Formula; Symmetry; Functional; Remark; Result
KS3; No. 14; HSE06; -; "calculated smallest direct gap 2.75 eV; calculated band-gap energy (incl. SOC) 2.56 eV"
Yb2MnS4 thiospinel; -; HSE06; -; calculated smallest direct gap 1.81 eV
C7H8N2O8; P-1; HSE06; -; "calculated smallest direct gap 4.03 eV; calculated band-gap energy (incl. SOC) 4.02 eV"
alpha-zirconium nitride iodide; No. 59; GW (G0W0 from r2SCAN); -; "calculated smallest direct gap 2.79 eV; VBM quasiparticle weight Z 0.79; quasiparticle weight at the conduction band minimum 0.79; calculated band-gap energy (incl. SOC) 2.63 eV; calculated direct gap E_g,dir with spin-orbit coupling included 2.63 eV"
holmium(III) telluride; No. 70; r2SCAN+rVV10; 4f levels left out; "calculated smallest direct gap 0.78 eV; calculated band-gap energy (incl. SOC) 0.47 eV; calculated direct gap E_g,dir with spin-orbit coupling included 0.47 eV"
CuOsF6; No. 148; HSE06; -; calculated smallest direct gap 0.46 eV
Ba(N3)Cl; No. 11; GW (G0W0 from r2SCAN); -; "calculated smallest direct gap 7.23 eV; VBM quasiparticle weight Z 0.79; quasiparticle weight at the conduction band minimum 0.83; calculated band-gap energy (incl. SOC) 7.06 eV; calculated direct gap E_g,dir with spin-orbit coupling included 7.23 eV"
Cd2PbAs2; No. 164; HSE06; -; "calculated smallest direct gap 0.36 eV; calculated band-gap energy (incl. SOC) 0.06 eV; calculated direct gap E_g,dir with spin-orbit coupling included 0.06 eV"
RbK2Sn2Cl7; No. 44; r2SCAN+rVV10; -; "calculated smallest direct gap 2.57 eV; calculated band-gap energy (incl. SOC) 2.46 eV"
HgBeS2; No. 33; HSE06; -; "calculated smallest direct gap 2.58 eV; calculated band-gap energy (incl. SOC) 2.56 eV; calculated direct gap E_g,dir with spin-orbit coupling included 2.56 eV"
Cs3Tl3CrBr8; No. 12; HSE06; -; "calculated smallest direct gap 2.99 eV; calculated band-gap energy (incl. SOC) 2.91 eV"
CoBr2·2H2O; No. 12; HSE06; -; calculated smallest direct gap 4.04 eV
Ba2YCr3O7; Pmmm; HSE06; -; calculated smallest direct gap 1.90 eV
Li4FeSi2O7; Cc; HSE06; -; calculated smallest direct gap 3.92 eV
CrPSe3; Pnma; HSE06; -; calculated smallest direct gap 0.69 eV
Ba4NpN5; No. 79; HSE06; -; "calculated smallest direct gap 1.95 eV; calculated band-gap energy (incl. SOC) 1.46 eV; calculated direct gap E_g,dir with spin-orbit coupling included 1.75 eV"